First-principles data

Calculations on the recoil ejection of H from the surface of Si(100)-(2×1):H with one H per dimer Si atom (kick 25° from the outward normal at a random open azimuth to the H atom, which has 1 H-Si bond to the surface and is outermost, 1.18 nm² cell at 0 K) with r2SCAN molecular dynamics (remark: this method missed its lab check on differences between elements' cohesive energies; from the kinematics of one elastic head-on hit from behind, so not a sputtering threshold) yield a minimum He ion energy to give the threshold recoil of 5.86 eV, a minimum Ne ion energy to give the threshold recoil of 20.8 eV, a minimum Ar ion energy to give the threshold recoil of 39.2 eV, a minimum Kr ion energy to give the threshold recoil of 80.1 eV, a minimum Xe ion energy to give the threshold recoil of 124 eV and a minimum electron energy to give the threshold recoil of 1.73 keV.